Computed values

At the r2SCAN level, Al3Bi2SbO6 in C2/m shows a mean atomic volume of 13 Å³/atom.
According to PBEsol, B1 hafnium monocarbide has a mean atomic volume of 12 Å³/atom.
At the PBEsol level, BaCu in P6_3/mmc shows a mean atomic volume of 34 Å³/atom.
At the PBEsol level, Li4HgSb2 in R-3m shows a wavenumber of the lowest-lying optical phonon at the Brillouin zone centre (negative if imaginary) of -29.44 cm⁻¹.
At the GFN1-xTB (tight binding) level, ordered PbSe0.2Te0.8 in C2/m shows a mean atomic volume of 29 Å³/atom.
According to BEEF-vdW, MnRh2 in C2/m (remark: not the ground state) has a density of states N(E) averaged over approximately EF ± 0.2 eV of 1.299 states/eV per atom, a spin polarization around the Fermi energy of 40.90 % and a largest local magnetic moment (spin contribution) of 3.318 Bohr magnetons.
At the PBEsol level, Sm2SbO2 in I4/mmm shows a wavenumber of the lowest-lying optical phonon at the Brillouin zone centre (negative if imaginary) of 65.33 cm⁻¹.
At the LDA level, Ga2SeTe2 in Imm2 shows a ΔHf of -0.4 eV/atom.